Calculated properties

amorphous In-Ga mixed oxide with a molar In-to-Ga ratio of 2:1, nearest metal to an H on metal at interstitial H (charge -1) / HSE06 ΔSCF on r2SCAN geometries (remark: not checked against measurements; a learned potential made the glass; without the cell's charged background, about 0.2 eV higher per unit of positive charge; some sites include a lasting rearrangement of the glass; most sites probably have a lower form) / In 3d binding energy minus its mean value in the defect-free film (averaged over 21 In sites): -0.17 eV / minimum In 3d core-level binding-energy shift over 21 In sites (relative to the In mean in the defect-free film): -0.72 eV / E_b(In 3d, highest of 21 In sites) − E_b(In 3d, defect-free film mean): 0.51 eV / mean In 3d binding-energy shift of the 4 sites coordinated by 4 O and 1 H, referenced to the mean for In in the defect-free film: -0.07 eV / mean In 3d binding-energy shift of the 14 sites coordinated by 5 O and 1 H, referenced to the mean for In in the defect-free film: -0.23 eV / mean In 3d binding-energy shift of the 3 sites coordinated by 6 O and 1 H, referenced to the mean for In in the defect-free film: -0.01 eV
second transition state for Si-N bond cleavage in the silicon nitride cluster model Si(NH2)3-NH2 by HF in water, 2 further explicit waters, etchant at 1 mol/L, associative path; at this point: Si-N breaks / B3LYP-D4/C-PCM / r(Si–N_leaving): 2.771 Å / absolute value of the imaginary frequency: 83 cm-1
O4SiZr (I4_1/amd, tetragonal), F-vacancy pair (F_O–V_O), charge -2, spin 1/2, about Cs symmetry, nucleus: O with 1 Si at 1.73 Å and 2 Zr at 2.10 to 2.23 Å, 3.89 Å from the atom with the most spin, mean of 2 alike / r2SCAN on HSE06 geometries (remark: in a test radical the isotropic part was over 25% off the all-electron value) / ¹⁷O Fermi contact term: -19.8 MHz / anisotropic part b of the ¹⁷O hyperfine interaction (A∥ = a_iso + 2b): -1.23 MHz
hydroxylated wurtzite ZnO(0001), with 5.6 bridging OH per nm², ordered monolayer of the aminosilane C16H37NSi (O-H* + R-SiMe2(NMe2) → O-SiMe2R* + HNMe2, R = dodecyl) / r2SCAN+rVV10 on rev-vdW-DF2 geometries (remark: this kind of calculation missed its lab check; the polar slab has an unscreened field) / coverage Γ with the lowest energy per adsorbed molecule (2.22 or 2.77): 2.77 molecules/nm²
Si–Si bond rupture in aqueous medium with HF2⁻ as the etching species (silicon represented by the cluster Si(SiH3)(OH)2–SiH3), explicit solvation by 2 further H2O, 1 mol dm⁻³ etchant, by an associative mechanism / LC-ωPBE-D3(BJ)/SMD//B3LYP-D4 (remark: this method missed its lab check; the change with temperature is unreliable) / log10 of the pseudo-first-order Eyring rate constant per bond in s⁻¹ at 80 °C and 1 mol/L etchant: 0.5
amorphous In-Zn oxide (In:Zn = 5:1), In atom (bonded to 4 O; to 5 O without the defect; 3.33 Å from the defect) at interstitial H (charge -1; as a hydroxyl; nearest metals In at 2.6 Å, In at 3.0 Å, In at 3.0 Å, In at 3.3 Å and In at 3.3 Å) / r²SCAN (remark: not checked against measurements; a learned potential made the glass; the structure isn't a minimum in HSE06; it may ionize in a larger cell; metals trap two of the electrons, and in HSE06 such forms are almost never as stable as charge +1; includes a lasting rearrangement of the glass; without the cell's charged background, about 0.2 eV higher per unit of positive charge; with the core hole its sign may differ) / initial-state In 1s core-level binding energy shift relative to the In average in the defect-free film: 0.17 eV / defect-induced initial-state shift in the In 1s binding energy of the same atom: 0.28 eV
thermal atomic layer deposition of Mo on Mo(111) using Mo((CH3)3CN)2(N(CH3)2)2 followed by H2O, doses: 10 Pa for 2 s then 100 Pa for 10 s, with 5 s purges / a mean-field microkinetic model on rev-vdW-DF2 (worse than guessing on published processes) (remark: this model missed its lab check; the model has no sink for the precursor's carbon, so any that stays limits growth; saturation is unsure, as dense layers rebuild the surface; rests on which adsorbates are assumed to crowd each other; the precursor may go on decomposing, so the real window may end far lower; the film may be impure) / onset temperature of the ALD window in a scan from 50 to 400 °C: 350 °C
bare (111) surface of cubic bixbyite Y2O3, etch step *Y + *OH + HF(g) → *Y-F + H2O(g) (HF turning OH into H2O; once the site has reacted with 1 HF), 1.94 nm² slab model / transition-state theory on rev-vdW-DF2//r2SCAN+rVV10 (remark: not checked against measurements; a higher saddle may lie on the way; the barrier may be largely the molecule's release from another site) / log10 of the reaction rate per free site in s⁻¹ from the gas phase at 1 Torr and 600 °C: 3.1 / log10(k/s⁻¹) for barrier crossing from the adsorbed state at 25 °C: -4.4 / log10(k/s⁻¹) for barrier crossing from the adsorbed state at 250 °C: 3.2 / log10(k/s⁻¹) for barrier crossing from the adsorbed state at 600 °C: 7.2
dimerized silicon (100)-(2×1) with one Si–H bond per dimer atom, reaction Si-H* + InCl3 → Si-InCl2* + HCl (ligand exchange on a hydrogen-ended surface), lateral cell size 1.18 nm² / r2SCAN+rVV10 (remark: other bonds change too) / change in the slab's outward dipole per supercell on going from the initial surface to the saddle point: -0.76 e Å / Hirshfeld net atomic charge of the reacting silicon in the activated complex: 0.01 e / Hirshfeld net atomic charge of the reacting hydrogen in the activated complex: 0.00 e / Hirshfeld net atomic charge of the reacting indium in the activated complex: 0.40 e / Hirshfeld net atomic charge of the reacting chlorine in the activated complex: -0.10 e / change in outward dipole moment per cell from the pre-reaction to the post-reaction surface (any gaseous product removed): -0.54 e Å
4H-SiC (P63mc), Mg on Si's site next to P on C's site, 4H polytype, charge +2, C3v symmetry, atom: the defect's Mg, with 4 C and 1 P as neighbours / PBEsol at r2SCAN's lattice (remark: the ground state's spin is unsure) / highest single-atom vibrational wavenumber with all other atoms frozen: 387 cm-1
4H-SiC/SiO2 heterostructure formed on the polar faces (model no. 4), regular C-C bond with added NH (charge 0; 0.1 Å into the 4H-SiC from the interface at the Si face (0001) of 4H-SiC; nearest its centre are N at 0.9 Å, C at 0.9 Å and H at 1.2 Å) in a stack / PBEsol on HSE06 geometries (remark: atoms' shifts narrowly missed their lab check; one small model of the interface; a bond of the stack has broken; the named bond stays whole, and another breaks) / defect-induced initial-state O 1s CLS of a single atom at 2.7 Å from the centre of the defect: 0.12 eV / defect-induced initial-state O 1s CLS of a single atom at 3.0 Å from the centre of the defect: -0.10 eV / defect-induced initial-state Si 2p CLS of a single atom at 3.2 Å from the centre of the defect: -0.03 eV / defect-induced initial-state O 1s CLS of a single atom at 3.2 Å from the centre of the defect: 0.03 eV / defect-induced initial-state Si 2p CLS of a single atom at 3.3 Å from the centre of the defect: -0.03 eV / defect-induced initial-state O 1s CLS of a single atom at 3.4 Å from the centre of the defect: 0.03 eV
monoclinic HfO2 (P21/c), La on Hf's site next to N on O's site, charge -1, spin 1/2, on the O site with 4 Hf at a mean 2.20 Å, about C1 symmetry, nucleus: O with 3 Hf at 2.05 to 2.15 Å, 2.79 Å from the atom with the most spin / r2SCAN on HSE06 geometries (remark: this charge is never the stable one) / ¹⁷O NQCC: -0.55 MHz / N↑ − N↓ in the atom's Voronoi cell: 0.036 electrons
amorphous oxide with a metal composition of In:Ga:Zn = 1:1:2, O atom (bonded to 2 Ga and 1 Zn; 2.63 Å from the defect) (the lower in coupling of 2 such) at an O vacancy with one H 3.7 Å away (charge -1; as H on metal; the missing O was bonded to 2 Ga and 1 Zn; the metals nearest to the vacant site are Zn at 1.4 Å, In at 1.9 Å, Zn at 2.3 Å, Ga at 3.0 Å and Zn at 3.3 Å) / HSE06 on r2SCAN geometries (remark: such values missed their lab check; a learned potential made the glass; metals trap two of the electrons, and in HSE06 such forms are almost never as stable as charge +1) / oxygen-17 quadrupolar coupling C_Q: 5.09 MHz
ring opening of adsorbed cyclo[CH(CH3)CH2N(CH3)2SiO] to SiOCH(CH2N(CH3)2)(CH3)* on Ni(111) / RPBE//rev-vdW-DF2 (remark: not checked against measurements) / ΔE_r (each adsorbed species calculated separately): 0.59 eV
rhombohedral BaO3Ti, interstitial Fe atom (Fe_i), atoms exchanged with reservoirs of the pure elements / r2SCAN with HSE06 band edges (remark: a lower state may be missing; not checked against measurements) / defect formation enthalpy with the Fermi energy at midgap: 1.32 eV / most stable charge state with the Fermi level at midgap: 3 e
elementary step HCOOH* → COOH* + H* on Rh(111) precovered with 1.3 cyclopentadienyl groups per nm², lateral cell area: 1.57 nm² / r2SCAN+rVV10//rev-vdW-DF2 (remark: not checked against measurements; the slab's lower magnetic state isn't used) / ΔE_r (each adsorbed species calculated separately): -0.88 eV
GaInO4Zn (P2/m, monoclinic), Sn-vacancy pair (Sn_Ga–V_Ga), ordered-cation model, N↑ − N↓ equivalent to 1 μB at q = +1 and 2 μB at q = 0, q = +1 not in its lowest-energy configuration but a metastable one / r²SCAN (remark: may be a broken-symmetry spin state; one charge is never the lowest (negative U); the spin is unsure; one charge would lose its carrier to a band; such values missed their lab check) / effective vibrational quantum ħΩ at charge +1 along the generalized coordinate Q between charge states +1 and 0: 18 meV / E_rel (q = 0, from the q = +1 geometry): 0.41 eV / electron–phonon coupling strength (Huang–Rhys factor) in charge state 0, from the geometry of charge state +1: 10 / effective vibrational quantum ħΩ at charge 0 along the generalized coordinate Q between charge states +1 and 0: 23 meV / full width at half maximum of the emission band at 0 K for electron capture at charge +1: 0.34 eV
alpha-quartz O2Si, S-Sn pair (S_O–Sn_Si), μ_tot(q = +1) = 1 μB, μ_tot(q = 0) = 0 μB / r²SCAN / ΔQ in the one-dimensional configuration coordinate diagram (+1/0): 4.27 amu^½ Å / maximum atomic displacement between charge states +1 and 0: 0.30 Å
N2 adsorbed on Ir(111) precovered with 7.8 CO per nm², 1.03 nm² cell / r2SCAN+rVV10//rev-vdW-DF2 (remark: the same calculation in rev-vdW-DF2 missed its lab check on clean surfaces) / adsorption energy (negative values indicate binding): -0.37 eV / shift in adsorption energy vs. the clean surface (positive if weaker): 0.41 eV
aqueous cleavage of the Si-N bond of Si(SiH3)2(NH2)-NHSiH3 (a cluster model of silicon-rich nitride) by F⁻, explicit solvation by 3 further H2O, 1 mol dm⁻³ etchant, by an associative mechanism / PBE0-D3(BJ)/SMD//B3LYP-D4 (remark: this method missed its lab check; the change with temperature is unreliable; rough, as its top isn't a saddle; ωB97M-V's Si-N barriers are far below those from measured etch rates) / log10 of the pseudo-first-order Eyring rate constant per bond in s⁻¹ at 80 °C and 1 mol/L etchant: -1.1
the transition state of the gas-phase oxidative addition Rh(EtCp) + CH3OH → RhH(CH3O)(EtCp), triplet path / ωB97X-D3(BJ) / d(O–H) of the breaking bond: 1.46 Å / Mayer bond order (MBO) of the O–H bond being broken: 0.32 / d(Rh–O) of the forming bond: 2.02 Å / Mayer bond order of the forming Rh-O bond: 0.53 / d(Rh–H) of the forming bond: 1.59 Å / Mayer bond order of the forming Rh-H bond: 0.63
N6Ta5 (P6_3/mcm, hexagonal), interstitial C (C_i) diffusion, in its equilibrium configuration C kicks out a host N atom and occupies its site / PBEsol on rescaled r2SCAN geometries (remark: not checked against measurements; the real crystal is probably full of vacancies, unlike this ideal one) / classical energy barrier to three-dimensional migration (no ZPE): 3.70 eV / 3D diffusion barrier with r2SCAN zero-point correction: 3.68 eV
Zr(C2H5)Cp2Cl adsorbed on Al-terminated D023-ZrAl3(110) / rev-vdW-DF2 (remark: this method missed its lab check) / ΔE_form (ref. Zr(s), CH4(g), HCl(g), H2(g)): 8.50 eV
bare tetragonal SrTiO3(001), TiO2-ended, ordered monolayer of the carboxylic acid C7H6O2 (R-COOH → RCOO* + H*, R = phenyl, H* on a surface anion), 1-molecule cell, 3.3 molecules/nm² / rev-vdW-DF2 (remark: this kind of calculation missed its lab check) / ML thickness (top atom of uncoated substrate to top atom of film, leaving out H): 5.7 Å
net deposition reaction MoCl4 (g) + 8 SiH2I2 (g) -> MoSi2 (s) + 4 SiI4 (g) + 2 SiCl2 (g) + 8 H2 (g) / optB88-vdW//rev-vdW-DF2 (remark: this method missed its lab check, putting depositions too far uphill) / reaction energy without zero-point or thermal corrections: -1.10 eV / reaction free energy at 200 °C with each gas at 1 bar: -3.37 eV / reaction free energy at 300 °C with each gas at 1 bar: -3.77 eV / reaction free energy at 400 °C with each gas at 1 bar: -4.19 eV
gaseous IrBr3, name: iridium tribromide / G0W0@ωB97X-D3(BJ)//ωB97X-D3(BJ) (remark: not checked against measurements) / BE of occupied level 1 (levels counted from the highest, degeneracies grouped): 9.1 eV / BE of occupied level 2 (levels counted from the highest, degeneracies grouped): 9.5 eV / BE of occupied level 3 (levels counted from the highest, degeneracies grouped): 9.6 eV / BE of occupied level 4 (levels counted from the highest, degeneracies grouped): 9.8 eV / BE of occupied level 5 (levels counted from the highest, degeneracies grouped): 10.2 eV / BE of occupied level 6 (levels counted from the highest, degeneracies grouped): 10.4 eV
clean RuO2(110) surface, ordered monolayer of the carboxylic acid C19H38O2 (R-COOH → RCOO* + H*, R = octadecyl, H* on a surface anion), 2-molecule cell, 5.1 molecules/nm² / rev-vdW-DF2 (remark: r2SCAN+rVV10's magnetism here may be an artefact; not every molecule is bonded to the surface; protons moved, so the layer isn't quite the equation's product; without spin, though the layer may be magnetic) / number of gauche defects in the chains: 0 per cell / ⟨N_bonds⟩ (molecule–surface): 1 per molecule / average distance from the adsorbate's O to the surface Ru atoms it is bonded to: 2.08 Å
monoclinic O2Zr (P2_1/c, monoclinic), Nb-Y pair (Nb_Zr–Y_Zr), charge -1, spin 1/2, about C1 symmetry, nucleus: O with 1 Nb at 2.02 Å and 2 Zr at 2.09 to 2.14 Å, 2.02 Å from the atom with the most spin / HSE06 / ¹⁷O principal hyperfine coupling constant (smallest in magnitude): -3.48 MHz / intermediate-magnitude principal value of the ¹⁷O hyperfine tensor: 6.05 MHz / largest-magnitude principal value of the ¹⁷O hyperfine tensor: 8.42 MHz / A_iso^core(¹⁷O): 0.71 MHz
EtSH adsorbed on hydroxylated MgO(111), with 13.1 bridging OH per nm², coverage 1.09 per nm², intact / r2SCAN+rVV10 / Bader charge on the adsorbate (net, positive for electron loss): -0.02 e / adsorption-induced vacuum level shift: 0.49 eV
gas-phase dissociation BMe3(thf) → BMe2(thf) + CH3, thf: tetrahydrofuran / PBE0-D3(BJ)//ωB97X-D3(BJ) (remark: not checked against measurements) / bond dissociation energy at 0 K: 4.06 eV
[Mo(HPO4)(H2O)5]+ in aqueous media, octahedral, quartet, ligand bound by 1 phosphoryl O, protonated at phosphoryl O; ligand, in any protonation state: phosphate / B3LYP-D4/C-PCM with no outer waters / phosphoryl O–Mo bond distance: 2.043 Å / min. Mo–water bond length: 2.140 Å / length of the longest molybdenum–water bond: 2.184 Å
A-type La2O3, Zr-O pair (Zr_La–O_i), charge 0, spin 1/2, about Cs symmetry, nucleus: O with 1 Zr at 2.02 Å, 1 O at 2.12 Å and 2 La at 2.47 Å, part of the defect, 2.12 Å from the atom with the most spin / HSE06 (remark: this charge is never the stable one) / p-projected spin magnetization within the atom's PAW sphere: 0.385 electrons